[PBEsol] Y2Si3Ge3 (space group C2/m), (2,2) superlattice: E_form = -0.48 eV per atom